Calculated properties

| Crystal | Space group | System | Functional | Result |
|---|---|---|---|---|
| CdF3Na | R3c | - | r²SCAN | crystal density 4.50 g/cm³; decomposition energy ΔEd (compound minus competing phases) 20 meV atom⁻¹; cohesive energy 3.61 eV atom⁻¹ |
| CHf2S2 | R3m | NSP calculation | r²SCAN+rVV10 | crystal density 7.90 g/cm³; cohesive energy 6.65 eV atom⁻¹; electronic density of states at the Fermi level N(EF) 0.149 per eV per atom |
| AgInLa2 | Fm-3m | - | GGA-PBE | crystal density 6.93 g/cm³; decomposition energy ΔEd (compound minus competing phases) 9 meV atom⁻¹; cohesive energy 3.71 eV atom⁻¹; electronic density of states at the Fermi level N(EF) 1.15 per eV per atom |
| BeAlB | F-43m | - | r²SCAN | crystal density 2.56 g/cm³; decomposition energy ΔEd (compound minus competing phases) -31 meV atom⁻¹; cohesive energy 4.61 eV atom⁻¹; electronic density of states at the Fermi level N(EF) 0.01 per eV per atom |
| AsLaPbTh | P4/nmm | - | r²SCAN | crystal density 8.48 g/cm³; decomposition energy ΔEd (compound minus competing phases) 50 meV atom⁻¹; cohesive energy 5.04 eV atom⁻¹; electronic density of states at the Fermi level N(EF) 0.18 per eV per atom |
| O4SSc4Se | P-6m2 | - | r²SCAN+rVV10 | crystal density 4.27 g/cm³; decomposition energy ΔEd (compound minus competing phases) 1 meV atom⁻¹; cohesive energy 6.74 eV atom⁻¹ |
| GeHf2O6 | I41/a | - | r²SCAN | crystal density 9.11 g/cm³; decomposition energy ΔEd (compound minus competing phases) 22 meV atom⁻¹; cohesive energy 6.87 eV atom⁻¹ |
| B2CoIr2Lu | Cmmm | - | r²SCAN | crystal density 14.55 g/cm³; decomposition energy ΔEd (compound minus competing phases) -15 meV atom⁻¹; cohesive energy 6.62 eV atom⁻¹; electronic density of states at the Fermi level N(EF) 0.26 per eV per atom |